compound; case; theory; remark; result
interstitial O near the interface of Al2O3 on Ga-terminated GaAs(001); 8.1 Å into the GaAs from interface 2, the lower cation-terminated (001) face of GaAs against Al2O3, bonded to 1 As + 1 Ga at charge 0, bonded to 4 Ga at charge -2; TASK; "one site in one model; a metastable level in HSE06; the same calculation in HSE06 missed its lab check"; (-1/-2) charge transition level above the VBM of GaAs 0.15 eV
interstitial hydrogen close to the interface between pseudomorphic Al0.25Ga0.75As and GaAs(001); 0.1 Å inside GaAs from interface 1, neighbours 1 As + 1 Ga (charge +1) and 1 Ga (charge -1); r²SCAN; "one site in one model; the same calculation in HSE06 missed its lab check"; (+1/-1) charge transition level above the VBM of GaAs 0.59 eV